DFT results

* H12CuSnN2O6 (P-1): rev-vdW-DF2 largest atomic spin magnetic moment 0.576 μ_B
* orthorhombic V4Ti4CN7 (Amm2): BLYP (remark: doubtful) net magnetization 0.10 μ_B/atom
* CaMg2Sb2 (P-3m1), on the lattice of CaMg2Bi2: DFT (PBEsol) softest optical mode frequency at q = 0 (negative if unstable) 72.25 cm-1
* orthorhombic ZnMgO2 (Ima2), +1.5% uniaxial strain along [010]: DFT (PBEsol) volume per atom 11.9 Å³ per atom